DFT results

We ran RPBE on rescaled r²SCAN geometries on a free-standing 1.15 nm thick (100) film of ZrN (Fm3̄m, cubic) (5 monolayers, 300 K, transport along [011]) (remark: not checked against measurements) and found that its ballistic conductance per width is 15.0 G₀/nm, its ballistic conductance per cross-sectional area is 1.01 ×10¹⁵ S/m², its ratio to the bulk's ballistic conductance per area is 0.903 and its ratio to the bulk's conductivity (at the same constant relaxation time) is 0.801.